HSE06 ΔSCF on r²SCAN+rVV10 geometries gives a surface O atom (bonded to 3 La, and to Si of the adsorbate; 0.5 Å above the adsorbate-free surface's top heavy atom) beside the adsorbed product of the step SiMe3(NMe2) → SiMe3* + NMe2* on bare hexagonal La2O3(0001) (coverage 0.83 per nm²) (remark: its lab check passed, but had no case like this; the substrate's O line converged slowly; the product may have lower forms; a little less sure, as it converged slowly) a core-level O 1s binding-energy shift (relative to the substrate's own line) of 2.09 eV.

r2SCAN gives an In atom (neighbours O at 2.07, 2.07, 2.07 and 2.12 Å; nearest metal Ga at 3.06 Å; 2.43 Å from the defect) at an O vacancy (charge +1; the missing O was bonded to 3 In and 1 Zn; nearest metals Zn at 1.9 Å, In at 2.0 Å, In at 2.4 Å, In at 2.7 Å and Zn at 3.5 Å) in amorphous InGaZnO_x (In/Ga/Zn molar ratio 2/1/1) (remark: a learned potential made the glass; this form is never the stable one in HSE06) a net s spin on the atom (in its PAW sphere) of 0.004 electrons, a net p spin on the atom (in its PAW sphere) of 0.007 electrons and a net d spin on the atom (in its PAW sphere) of 0.008 electrons.

LDA on r²SCAN+rVV10 geometries gives a polar o-phase (Pca21) HfO<sub>2</sub> (011) film with 8 layers of metal ions and vacuum on both sides (polar axis c, with 4 H2O taken up on each face per 37 Å² cell) (remark: not checked against measurements) an energy of the crystal that it was cut from relative to the bulk monoclinic (P21/c) phase of 48.6 meV per cation.

PBE0-D3(BJ) predicts that gaseous TeHF has a dipole moment of 2.10 D, a HOMO energy of -6.70 eV, a calculated HOMO-LUMO gap of 4.14 eV, a zero-point energy of 20.7 kJ/mol, a standard entropy at 298 K of 261 J/(mol K) and a harmonic wavenumber of the strongest infrared band of 623 cm-1.

ωB97M-V//ωB97X-D3(BJ) gives the gas-phase dissociation CF3CF=CHF⁺ → CF3CFCF⁺ (rearranged) + H (parent molecule: (Z)-1,2,3,3,3-pentafluoropropene) (remark: not checked against measurements) a dissociation energy at 0 K of 1.86 eV.

HSE06 (relaxed in HSE06) gives vacant O site in amorphous In–Zn oxide (In:Zn = 1:5) (150-atom sample no. 2) (remark: a learned potential made the glass; not checked against measurements; the RPA puts such levels lower in energy) a transition level below conduction band (+2/0, between each charge's most stable site) of -0.58 eV.

HSE06 gives a pair made of a nitrogen interstitial and an oxygen interstitial in 4H-silicon carbide (4H polytype, charge 0, spin 1/2, about Cs symmetry, nucleus: Si with 1 N at 1.72 Å and 3 C at 1.84 to 1.88 Å, 1.72 Å from the atom with the most spin) (remark: this charge is never the stable one) a net spin on the atom (in its Voronoi cell) of 0.000 electrons, a net s spin on the atom (in its PAW sphere) of -0.002 electrons, a net p spin on the atom (in its PAW sphere) of -0.005 electrons and a net d spin on the atom (in its PAW sphere) of 0.005 electrons.

RPBE//rev-vdW-DF2 predicts that CH<sub>2</sub>C(C)CC(CH)CH<sub>2</sub>* → CH<sub>2</sub>C(C)CC(CH)CH* + H* on Ru(10-15) (remark: not checked against measurements) has a reaction energy (each species adsorbed separately) of 0.50 eV.

r²SCAN+rVV10//rev-vdW-DF2 predicts that the reaction Al(CH3)2Cl* → Al(CH3)Cl* + CH3* on Al-terminated θ-CuAl2(001) (remark: this method puts whole depositions too far uphill) has a reaction energy (each species adsorbed separately) of 0.03 eV.

r2SCAN predicts that oxygen interstitial in melt-quenched amorphous InGaZnO<sub>4</sub> (3 K/ps) (at a site where it rests at charge 0 as a peroxide ion, with O bonded to Zn at 1.97 Å, Ga at 2.11 Å, In at 2.29 Å, and O bonded to Zn at 2.08 Å, Zn at 2.14 Å) (remark: a learned potential made the glass; not checked against measurements, and a related check on crystals missed; the RPA puts such levels lower in energy; one site in one model; includes a lasting rearrangement of the glass) has a transition level below conduction band (0/-2) of 0.85 eV.

HSE06 on r²SCAN geometries predicts that interstitial Li in amorphous SiOCN containing 11% H (mean over cells' lowest sites) (remark: not checked against measurements; the glass is a bond-switching model; charge or spin leaves the guest in some cells) has a transition level above valence band (+1/0) of 4.38 eV.

rev-vdW-DF2 gives the (010) surface plane of scandium monosilicide (ScSi) (space group Cmcm, no. 63) (outer planes as cut: Sc/Si/Si/Sc at depths of 0.0/0.6/2.2/2.7 Å, axes: 4.0 × 9.9 × 3.7 Å) (remark: not checked against measurements) a surface energy of 1.35 J/m2.

r²SCAN+rVV10 gives NO adsorbed on dried amorphous SiO2, with strained, exposed Si and 1.4 free OH per nm² (coverage 0.69 per nm², intact) (remark: one small patch, and a learned potential made the glass; the surface is metastable, as it has a lower form) a net Bader charge on the adsorbate of 0.00 e, a vacuum level shift on adsorption of 0.04 eV and a magnitude of the adsorbate's Hirshfeld spin moment of 0.95 μB.

PBE0-D3(BJ) predicts that the gas-phase reaction PH2(NMe2) → PH + HNMe2 (remark: not checked against measurements) has a reaction enthalpy at 298 K of 206.6 kJ/mol and a reaction entropy at 298 K and 1 bar of 146 J/(mol K).

r2SCAN predicts that Co-doped Rh Σ5 (210)[001] symmetric tilt grain boundary (fcc) (one solute atom per 0.81 nm²) (remark: only its sign was checked against measurements; the host has moments that may be an artifact) has a Rice-Wang change in the work of separation per solute atom (negative if embrittling) (solute left where the cleavage finds it) of 0.19 eV and a change in the work of separation per area (solute left where the cleavage finds it) of 0.04 J/m².

LC-ωPBE-D3(BJ)/SMD//B3LYP-D4 with no outer waters gives the aqueous conversion of [Fe(C6H5O7)(OH)(H2O)2]⁻ (octahedral, sextet, ligand bound by 1 alcohol O and 2 carboxyl O, protonated at carboxyl O) to [Fe(C6H5O7)(OH)(H2O)]⁻ (trigonal bipyramidal, sextet, ligand bound by 1 alcohol O and 2 carboxyl O, protonated at carboxyl O) (balanced by liquid water; ligand, in any protonation state: citrate) (remark: not checked against measurements) a standard Gibbs energy change at 25 °C of 1.3 kJ/mol.

PBE0-D3(BJ)//ωB97X-D3(BJ) predicts that the gas-phase dissociative ionization e⁻ + Sn(OMe)2 → Sn(OMe) + OCH3⁺ (rearranged) + 2 e⁻ (remark: not checked against measurements) has a thermochemical threshold energy at 0 K of 10.70 eV.

r2SCAN gives the Rh2Si-terminated MnP-type RhSi(101) / 7.7 Cl atoms per nm² / Rh2Si-terminated MnP-type RhSi(101) junction (listed from the bottom up, close-packed rows parallel, the two leads twinned) (remark: an idealized interface) a mean Bader charge of the interlayer's Cl atoms of -0.61 e, a shortest Cl-Si distance of 2.18 Å and a shortest Cl-Rh distance of 2.43 Å.

RPBE//rev-vdW-DF2 gives the dissociation of adsorbed CH<sub>2</sub>CHC into adsorbed CHCHC and H on the N/Ti-terminated TiN(100) surface (remark: not checked against measurements) a reaction energy (each species adsorbed separately) of 0.97 eV.

r²SCAN+rVV10 predicts that a short-circuited Ru(0001)/HfO<sub>2</sub>(111)/Ru(0001) capacitor with a polar Pca2_1 film (6 cation planes thick, hcp Ru strained to fit the film, abrupt single-domain model, polarization counted from cubic fluorite) (remark: not checked against measurements) has a lower principal strain of the electrode to fit the film (positive if tensile) of -0.5 % and a higher principal strain of the electrode to fit the film (positive if tensile) of 2.1 %.

rev-vdW-DF2 predicts that SiH<sub>3</sub>SiHSiH<sub>3</sub>* → SiH<sub>3</sub>SiH* + SiH<sub>3</sub>* on Si-terminated CoSi<sub>2</sub>(111) (remark: the saddle has no imaginary mode on a rigid slab) has a Si-Si distance in the transition state (breaking bond) of 3.23 Å, a net Bader charge on the adsorbate in the transition state of 0.01 e and a zero-point correction to the forward barrier of 0.00 eV.

r²SCAN with HSE06 band edges predicts that Si on O's site in beta-Ga2O3 (space group C2/m) (on the 4i site with 3 Ga neighbours at a mean 1.87 Å, in the growth that favours it most, with chemical potentials relative to the elements of -2.33 eV for Si and -3.37 eV for O) (remark: a lower state may be missing; not checked against measurements) has a formation energy with Fermi level at valence band top (charge +2) of -0.37 eV, a formation energy with Fermi level at valence band top (charge +1) of 3.46 eV and a formation energy with Fermi level at valence band top (charge 0) of 6.23 eV.

transition-state theory on rev-vdW-DF2//r²SCAN+rVV10 gives pentakis(dimethylamido)tantalum adsorbed on pristine W(110) (1.13 nm² cell) (remark: this method missed its lab check on desorption; the adsorbed molecule has a nearly broken bond) a Arrhenius activation energy of molecular desorption (250 °C) of 2.09 eV, a log10 of the rate constant of molecular desorption in s⁻¹ (150 °C) of -2.5, a log10 of the rate constant of molecular desorption in s⁻¹ (250 °C) of 2.3, a log10 of the rate constant of molecular desorption in s⁻¹ (350 °C) of 5.5 and a log10 of the rate constant of molecular desorption in s⁻¹ (450 °C) of 7.8.

HSE06 on r²SCAN+rVV10 geometries predicts that the polar Pca2₁ phase of Hf<sub>0.5</sub>Zr<sub>0.5</sub>O<sub>2</sub> with 6.25 cat.% Sc and compensating vacancies on 1.56% of O sites (clamped to the polar phase's (111) plane at -3% biaxial strain, in its own lowest orientation, one quasi-random Hf15Zr15Sc2O63 cell) (remark: not checked against measurements) has a highest filled level relative to the polar Pca21 film's (aligned at the anions) of 0.00 eV and a lowest empty level relative to the polar Pca21 film's (aligned at the anions) of 0.01 eV.

transition-state theory on rev-vdW-DF2//r²SCAN+rVV10 (no better than guessing on published processes) gives the initial uptake of bis(cyclopentadienyl)dimethylhafnium with no inhibitor on clean Cu(111) vs. amorphous TiO<sub>2</sub> with 4.1 OH/nm² (precursor at 10 Pa) (remark: this method missed its lab check on sticking probabilities; first steps on ideal surfaces, not a film's selectivity; one patch of a glass that a learned potential made; the limits are for a further step that takes 1 s or no time; this approach missed its lab check on selectivity; uptake on Cu(111) may be too high) a lower limit of log10 of the uptake rate on Cu(111) over that on TiO2 (150 °C) of -12.9, a lower limit of log10 of the uptake rate on Cu(111) over that on TiO2 (250 °C) of -11.2, a lower limit of log10 of the uptake rate on Cu(111) over that on TiO2 (350 °C) of -9.4, a upper limit of log10 of the uptake rate on Cu(111) over that on TiO2 (150 °C) of -7.2, a upper limit of log10 of the uptake rate on Cu(111) over that on TiO2 (250 °C) of -6.4 and a upper limit of log10 of the uptake rate on Cu(111) over that on TiO2 (350 °C) of -5.4.

PBEsol gives rutile TiO2 with 1 Mg for Ti and 1 interstitial Mg in 16 formula units (lowest arrangement found, stress-free, space group Cm, the ideal rutile cell's axes a ≤ b, single domain at 0 K and fixed strain) (remark: the same calculation in r2SCAN+rVV10 missed its lab check; the rutile cell can't hold a distortion that may lower it; undoped rutile TiO2 comes out much too soft) a mean static permittivity of 73.8, a static permittivity along a of 66.7, a static permittivity along b of 65.2 and a static permittivity along c of 89.6.

rev-vdW-DF2 predicts that the reaction CpH* → (Cp)* + H* on Si-terminated PtSi(011) (axes b < a < c) (remark: a much lower path may exist) has a C-H distance in the transition state (breaking bond) of 1.36 Å, a magnitude of the transition state's imaginary frequency (rigid slab) of 689 cm-1, a net Bader charge on the adsorbate in the transition state of -0.78 e and a zero-point correction to the forward barrier of -0.17 eV.

PBE0-D3(BJ)//ωB97X-D3(BJ) gives the gas-phase dissociative electron attachment e⁻ + CFCl2 → CCl2 + F⁻ (remark: not checked against measurements) a thermochemical threshold energy at 0 K of 1.12 eV.

transition-state theory on rev-vdW-DF2//r²SCAN+rVV10 gives the reaction MoO2Cl2 → MoO2Cl* + Cl* at a full inhibitor layer of aniline (bound by aniline → aniline*; 1.8 per nm²) on pristine Pt(111) (1.67 nm² cell, gas at 10 Pa) (remark: not checked against measurements; an unconfirmed saddle; the product can fall back, so it assumes a further step that takes 1 s; with estimated vibrations) a log10 of the net rate per site in s⁻¹, ignoring competing reactions (250 °C) of 0.6, a log10 of the net rate per site in s⁻¹, ignoring competing reactions (400 °C) of -2.4 and a log10 of the net rate per site in s⁻¹, ignoring competing reactions (550 °C) of -4.3.

r²SCAN-D4//PBE0-D3(BJ) predicts that the gas-phase reaction TeH(SMe) → Te + MeSH (remark: not checked against measurements; the saddle lies below the separated products; the products need a change of spin) has an activation enthalpy at 298 K (one step) of 111.8 kJ/mol.

PBE0-D3(BJ)//ωB97X-D3(BJ) predicts that gaseous Ge(NMe2) (name: (dimethylamido)germanium) (remark: not checked against measurements) has a vertical ionization energy of 6.55 eV, an adiabatic ionization energy of 6.50 eV and a vertical electron affinity of 0.18 eV.

r2SCAN predicts that L12 Al3Zr(111) with one adsorbed F atom per cell (116 Å² surface cell) (remark: not checked against measurements; a wider cell would probably scatter more) has a fraction of reflected electrons that keep their in-plane wavevector of 0.81 and a fraction of electrons reflected into another band of 0.23.